Calculated properties

When a neutral C atom on Si's site in clean Si(001)-2×1, strained by −1.5% in its plane (periodic cell with a 2.29 nm² cross section) is calculated with HSE06-D3(BJ)//r²SCAN+rVV10 (remark: r2SCAN+rVV10 missed its lab check), the segregation energy from the ninth atomic layer to the sixth atomic layer (negative if favourable) is -0.05 eV. When the reaction C2H2(g) → C2H2* (addition to dangling bonds; one C atom bonds to each site) at the two atoms of one dimer (bare Ge and bare Ge) on H-terminated Si(001)-(2×1) except at the reaction site (2.36 nm² slab cell) is calculated with transition-state theory on r²SCAN+rVV10 (remark: this method missed its lab check on barriers), the log10(k/s⁻¹) from the adsorbed state at 800 °C is 11.1 and the log10(k/s⁻¹) from the adsorbed state at 1000 °C is 11.2. We ran PBEsol on r²SCAN+rVV10 geometries on an unsupported w-AlN(0001) film (P6_3mc, 6 cation layers) (2×2 surface unit cell, area 33 Å², 3 F⁻ added to the positively charged face and an equal number of H⁺ to the negatively charged face) (remark: not checked against measurements) and found that its surface formation energy (mean of both faces, relative to the crystal and free HF at 0 K) is -0.03 J/m2, its relative energy (bulk P63mc wurtzite plus free HF at 0 K set to zero) is -4.7 meV per cation and its E(products) − E(reactants) per pair of charges put on the faces when the bare slab takes up HF is -5.046 eV. We ran HSE06-D3(BJ)//r²SCAN+rVV10 on the etch step H2O2(g) → H2O (near the surface, with no covalent bond to it) + O (on the site's own Si and its neighbour Si), with the surface's Si-Si parted (the first reaction of H2O2 near the Si-O back bond of (*O)(*Si)(*SiH)SiH; O inserted in one of its back bonds) on (2×1)-reconstructed Si(100) surface with each dimer atom capped by a single H (periodic slab with a lateral area of 1.18 nm²) (remark: r2SCAN+rVV10 missed its lab check on barriers; another bond may react more easily) and found that its reaction barrier measured from the adsorbed initial state is 0.90 eV, its ΔE$_{TS}$ vs. isolated reactants is 0.60 eV, its reverse barrier is 6.24 eV and its overall forward barrier (maximum energy rise between any two states in reaction order) is 0.90 eV. When H + RhF$_6$ → HF + RhF$_5$ (abstraction, gas phase) is calculated with ωB97M-V//ωB97X-D3(BJ) (remark: this method missed its lab check on transition metals' reaction enthalpies), the enthalpy of reaction at 298 K is -413.1 kJ mol⁻¹, the ΔG$_r$ at 1 bar and 100 °C is -437.1 kJ mol⁻¹, the ΔG$_r$ at 1 bar and 200 °C is -443.2 kJ mol⁻¹, the ΔG$_r$ at 1 bar and 300 °C is -449.0 kJ mol⁻¹ and the ΔG$_r$ at 1 bar and 400 °C is -454.5 kJ mol⁻¹. When a Ga atom (bonded to 4 O; 2.80 Å from the defect) at interstitial H (charge -1; as a hydroxyl; nearest metals Ga at 2.4 Å, In at 2.6 Å, In at 2.6 Å, Ga at 2.8 Å and In at 2.9 Å) in amorphous indium gallium oxide with an atomic In:Ga ratio of 2:1 is calculated with LAK on r²SCAN geometries (remark: such values missed their lab check; a learned potential made the glass; metals trap two of the electrons, and in HSE06 such forms are almost never as stable as charge +1), the ⁷¹Ga quadrupolar coupling constant C_Q is 16.6 MHz. We ran r²SCAN+rVV10 on BrF$_3$ on the bare copper (111) surface (coverage 1.14 per nm², reacted: split into Br (on Cu) and 3 × F (on Cu), 3 Br-F bonds opened) and found that its net atomic (Bader) charge on the original adsorbate atoms is -2.53 e and its ΔΦ is 0.56 eV. When the reaction Hf(NMe2)4 → HfC8H24N4(H)* (in which the surface's O-H bond parts, with what it took from the surface in brackets; Hf(NMe2)4 = tetrakis(dimethylamido)hafnium) at a full inhibitor layer of aniline (bound by aniline + OH* → C6H6N* + H2O; 4.2 per nm²), less one molecule per cell, on amorphous HfO$_2$ film surface with an areal OH density of 6.7/nm² (supercell area 1.19 nm², p$_{gas}$ = 10 Pa) is calculated with transition-state theory on r²SCAN+rVV10 (remark: not checked against measurements; from a constrained structure, not a true saddle; one patch of a glass that a learned potential made; the product can fall back, so it assumes a further step that takes 1 s; with estimated vibrations), the log10(net TOF / s⁻¹) at 150 °C, without competing reactions is -6.9, the log10(net TOF / s⁻¹) at 250 °C, without competing reactions is -9.6 and the log10(net TOF / s⁻¹) at 350 °C, without competing reactions is -11.4. When a vacancy of O in HfSiO4 (I41/amd) (net spin 0 μB at charge -2 and 1 μB at charge -3) is calculated with DD-r²SCAN (remark: the spin is unsure; a lower electronic state was found), the offset ΔQ of the potential energy curve minima for charge states -2 and -3 is 1.86 amu^½ Å and the largest shift in atomic position between the relaxed -2 and -3 charge states is 0.12 angstrom. We ran scalar-relativistic CCSD(T) on a neutral Al atom interacting with a neutral Ta atom in vacuum (most stable electronic state found within the spin-unrestricted approach) (remark: unlike r2SCAN's) and found that its N↑ − N↓ at 1.6 Å separation is 0.00, its N↑ − N↓ at 1.8 Å separation is 0.00, its N↑ − N↓ at 2.2 Å separation is 4 and its N↑ − N↓ at 2.4 Å separation is 4. We ran ωB97M-V//ωB97X-D3(BJ) on the dissociation of AsH$_2$(OH)⁺ into AsH$_2$ and OH⁺ in the gas phase (remark: not checked against measurements) and found that its energy of dissociation at 0 K is 6.79 eV. When an O atom (bonded to 3 In and 1 Zn; 3.16 Å from the defect) at interstitial H (charge +1; as a hydroxyl; nearest metals Ga at 2.4 Å, In at 2.6 Å, In at 2.7 Å, In at 3.0 Å and Ga at 3.3 Å) in a-InGaZnO (In:Ga:Zn = 2:2:1) is calculated with r2SCAN meta-GGA (remark: such values missed their lab check; a learned potential made the glass; includes a lasting rearrangement of the glass), the ¹⁷O quadrupole coupling C_Q (eQV_zz/h) is -2.82 MHz and the electric-field-gradient (EFG) asymmetry η is 0.21. We ran LAK + Boltzmann transport with a constant mean free path on tantalum germanide (Ta$_5$Ge$_3$) (I4/mcm) (r2SCAN-relaxed structure) (remark: the same calculation in r2SCAN missed its lab check; the mean Hall coefficient's sign depends on the scattering that is assumed) and found that its ordinary low-field Hall coefficient R$_H$ for B ∥ a at 295 K (negative for electrons) is 3.72 ×10⁻¹⁰ m³/C, its normal Hall coefficient at 295 K in a weak magnetic field parallel to c (negative for n-type conduction) is 32.6 ×10⁻¹⁰ m³/C and its direction-averaged ordinary low-field Hall coefficient R$_H$ at 295 K (negative for electrons) is 13.3 ×10⁻¹⁰ m³/C. We ran r²SCAN + Boltzmann transport on single Cl adsorbate per surface cell on the (010) surface of MnP-type PdSi (137 Å² surface supercell) (remark: this method missed its lab check on pure metals) and found that its drift-momentum loss fraction 1 − p on electron scattering (specular = 0) is 0.627, its Δρ·d per surface, thick-film limit, averaged over current directions is 14.41 μΩ cm nm, its Δρ·d per surface, thick-film limit, I ∥ [100] is 11.84 μΩ cm nm, its Δρ·d per surface, thick-film limit, I ∥ [001] is 16.97 μΩ cm nm, its diffuse scattering cross section per defect is 24.5 Å² and its ρt (defective) − ρt (clean), scaled to an areal defect density of 1 nm⁻² is 5.62 μΩ cm nm. When a $\mathrm{Li_{Mg}}$ center in rutile magnesium difluoride is calculated with HSE06 hybrid DFT, the Li–F nearest-neighbour bond length for charge 0 is 1.80 angstrom and the displacement of Li from the lattice site in charge state 0 is 0.27 angstrom. When an O atom (bonded to 3 Ga; 3.71 Å from the defect) at an O vacancy (charge +2; the missing O was bonded to 3 Ga; nearest metals Ga at 2.4 Å, Ga at 2.5 Å, Ga at 2.6 Å, Ga at 3.5 Å and Ga at 3.5 Å) in amorphous Ga$_2$O$_3$ is calculated with HSE06 on r²SCAN geometries (remark: such values missed their lab check; a learned potential made the glass; includes a lasting rearrangement of the glass), the ¹⁷O quadrupole coupling C_Q (eQV_zz/h) is 4.56 MHz.